DFT results

According to DFT (PBE), TaMoPt$_4$Si$_6$ (space group Pm) (+1.6% uniaxial strain along [001]) has a density of states N(E) averaged over approximately E$_F$ ± 0.4 eV of 0.242 states/eV per atom, a strain energy of 2.877 meV per atom and a stress along the uniaxial loading direction (positive for tension) of 3.705 GPa.

According to DFT (PBEsol), MoZr$_2$TiSi$_8$ (space group Amm2) (+2.4% shear strain between [100] and [001]) has a density of states N(E) averaged over approximately E$_F$ ± 0.4 eV of 0.452 states/eV per atom, a strain energy of 2.744 meV per atom and a τ of 2.449 GPa.

According to DFT (PBEsol), silver gallium ditelluride (space group Ama2) has a density of states N(E) averaged over approximately E$_F$ ± 0.4 eV of 0.164 states/eV per atom.

At the r2SCAN meta-GGA level, Hf$_6$TaNbC$_8$ (space group C2/m) shows a density of states N(E) averaged over approximately E$_F$ ± 0.4 eV of 0.201 states/eV per atom.

According to SCAN, SnGe (space group Cm) has a density of states N(E) averaged over approximately E$_F$ ± 0.4 eV of 0.125 states/eV per atom.

At the DFT-LDA level, TiVCo$_2$Si$_2$ (space group Pmn2$_1$) (+1.5% biaxial strain in the (001) plane) shows a density of states N(E) averaged over approximately E$_F$ ± 0.4 eV of 0.841 states/eV per atom.

At the DFT-LDA level, palladium monosilicide (space group Pmmn) shows a density of states N(E) averaged over approximately E$_F$ ± 0.4 eV of 0.218 states/eV per atom.

At the PBE+rVV10L level, TaWMo$_2$Si$_8$ (space group Cmm2) shows a density of states N(E) averaged over approximately E$_F$ ± 0.4 eV of 0.241 states/eV per atom.